a dielectric-dependent hybrid + SOC gives the CaZrO3/NaNb0.25Ta0.75O3 heterojunction grown on BaTiO3(001) a valence band lineup (first layer measured from the second layer) of -0.377 eV, a theoretical bandgap of the first layer of 6.174 eV and a theoretical bandgap of the second layer of 3.656 eV. HSE06 gives B in place of Si at the interface of CoSi2(001) on Si(001), with half a plane of Co (1.69×10¹⁴ per cm²) (remark: another sort of site lies lower; the contact is strongly strained; an idealized interface; the same calculation in r2SCAN failed its lab check) an interface segregation energy E_seg with respect to bulk Si of -0.38 eV, an impurity segregation energy (interface minus bulk CoSi2) of -1.13 eV and a partition energy ΔE_part (CoSi2 − Si) of 0.75 eV. r2SCAN gives NiSi in contact with amorphous HfO2 (remark: a learned potential made the glass; this method failed a lab check: effective work function on HfO₂) a gate electrode EWF of 3.995 eV. r²SCAN with HSE06 band edges gives ScGa2/AlAs(001) (remark: this method failed its lab check) a Schottky barrier height for electrons of 0.58 eV and a Schottky barrier height for holes of 1.41 eV. r²SCAN+rVV10 gives Pm-3m CuAu3(111) on Fd-3m LiGa(111) an ideal work of separation (W_sep) of 1.79 J m⁻², a shortest nearest-neighbor distance across the interface of 2.42 Å and a ΔΦ (film relative to the substrate) of 1.97 eV. r²SCAN+rVV10 with HSE06 band edges gives Ag(111) on LaPO4(001) (monazite structure) a Schottky barrier height for electrons of 3.24 eV. r²SCAN with hybrid band edges predicts that amorphous Ca0.4Sr0.6O deposited on GaN (remark: a learned potential made the glass) has a hole tunneling barrier of 0.027 eV. r²SCAN+rVV10 predicts that TiSi2(010) [Cmcm] on top of chalcopyrite CuAlTe2(110) (remark: this method failed a lab check: work of separation) has an ideal work of separation (W_sep) of 1.41 J m⁻². r²SCAN+rVV10 with HSE06 band edges predicts that a zircon-type HfSiO4(110)/monoclinic YNbO4(010) heterostructure has a valence band lineup (film measured from the substrate) of -0.22 eV and a conduction band lineup (film measured from the substrate) of 1.89 eV. a dielectric-dependent hybrid + SOC predicts that the Ag0.5K0.5NbO3/KTaO3 heterojunction grown on Ag0.5K0.5NbO3(001) (remark: this method failed a lab check: barrier for electrons) has a conduction band lineup (second layer measured from the first layer) of 0.595 eV. r2SCAN gives LaIr5/GaAs(001) an interfacial energy per unit area (γ_int) of -0.29 J m⁻². r2SCAN gives amorphous Si0.9B0.1O1.95 deposited on SiGe (remark: a learned potential made the glass; this method failed its lab check) an insulator mass density ρ of 2.232 g/cm^3 and a gate dielectric optical permittivity ε_opt of 2.149. r²SCAN+rVV10 predicts that P-4m2 Ga2AsP(001) [zincblende (100)] on F-43m GaAs(100), fit 2 (remark: not checked against measurements) has a valence band lineup (film measured from the substrate) of -0.17 eV and a conduction band lineup (film measured from the substrate) of 0.30 eV. r²SCAN+rVV10 with HSE06 band edges predicts that an orthorhombic Ba2ZnBi2(010)/t-HfO2(001) heterostructure has a valence band lineup (film measured from the substrate) of 5.03 eV and a conduction band lineup (film measured from the substrate) of -1.24 eV. r²SCAN+rVV10 gives tetragonal Si3Ge(112) [diamond structure (110)] on top of cubic Sc2O3(110) an ideal work of separation (W_sep) of 1.11 J m⁻², a shortest nearest-neighbor distance across the interface of 1.69 Å and an interface dipole potential of 2.26 eV. r²SCAN+rVV10 with HSE06 band edges predicts that a cubic RuGe(100)/cubic RuSi(100) heterostructure has a valence band lineup (film measured from the substrate) of 0.05 eV and a conduction band lineup (film measured from the substrate) of -0.10 eV. r²SCAN+rVV10 with HSE06 band edges gives R-3m NaInSe2(10-14) on P21/c As2Se3(010) a valence band lineup (film measured from the substrate) of -0.08 eV and a conduction band lineup (film measured from the substrate) of -0.26 eV. r²SCAN with HSE06 band edges gives Nb3Ga2 on ZnO(10-10) (remark: this method failed its lab check) a Schottky barrier height for electrons of -0.03 eV and a Schottky barrier height for holes of 2.53 eV. r²SCAN with HSE06 band edges gives ErGa3/4H-SiC(0001) (remark: this method failed its lab check; 4f levels left out) a Schottky barrier height for electrons of 1.31 eV and a Schottky barrier height for holes of 1.82 eV. r²SCAN+rVV10 with HSE06 band edges gives a tetragonal GeO2(101)/rhombohedral Ga2O3(10-11) heterostructure a valence band lineup (film measured from the substrate) of 0.39 eV and a conduction band lineup (film measured from the substrate) of -0.50 eV. r2SCAN predicts that ZrW2/O-terminated diamond(111) has an interfacial energy per unit area (γ_int) of -4.67 J m⁻². r²SCAN+rVV10 predicts that C2/m NbSb2(001) on P4mm PbTiO3(100) (remark: this method failed a lab check: work of separation) has an ideal work of separation (W_sep) of 1.80 J m⁻². r²SCAN+rVV10 with HSE06 band edges gives cubic FeRh(100) deposited on SiO2(001) [I-42d] (remark: this method failed a lab check: a barrier's change between two metals on one substrate) a Schottky barrier height for electrons of 2.90 eV and a Schottky barrier height for holes of 4.93 eV. r²SCAN+rVV10 gives Rh(111) deposited on ZrN(110) a separation work of 3.82 J m⁻², a W_adh (upper limit 2 × metal surface energy) of 3.82 J m⁻², a wetting angle θ of 64 degrees and an equilibrium interface separation deq of 2.14 Å. r²SCAN+rVV10 with HSE06 band edges predicts that FeB-type TiB(001) deposited on antiferroelectric PbZrO3(001) (remark: this method failed a lab check: a barrier's change between two metals on one substrate) has a Schottky barrier height for electrons of 0.29 eV and a Schottky barrier height for holes of 3.24 eV. r²SCAN+rVV10 gives cubic TaC(100) on top of tetragonal Y2Ge2O7(001) a shortest nearest-neighbor distance across the interface of 2.12 Å. r²SCAN with HSE06 band edges gives Au3Cu on GaN(000-1) (remark: this method failed its lab check) a Schottky barrier height for electrons of 2.72 eV and a Schottky barrier height for holes of 0.43 eV. r²SCAN+rVV10 gives Pmmn Cu3Al(001) on P-3m1 SrZn2P2(10-11) a shortest nearest-neighbor distance across the interface of 2.42 Å and an interface dipole potential of 1.35 eV. r²SCAN+rVV10 predicts that bilayer CoTe2 (remark: this method failed a lab check: work of separation) has a work of adhesion (Wad) of 0.773 J m⁻². r²SCAN+rVV10 predicts that zircon-type ZrSiO4(100) on top of tetragonal PbTiO3(100) has an ideal work of separation (W_sep) of 1.46 J m⁻², a shortest nearest-neighbor distance across the interface of 1.89 Å and an interface dipole potential of 1.58 eV. r²SCAN+rVV10 predicts that I-42d AgGaTe2(110) on F-43m SiC(110) has an ideal work of separation (W_sep) of 1.19 J m⁻², a shortest nearest-neighbor distance across the interface of 2.02 Å and an interface dipole potential of -0.45 eV. r2SCAN predicts that Ni2Ge on diamond(001) has an interfacial energy per unit area (γ_int) of 3.59 J m⁻².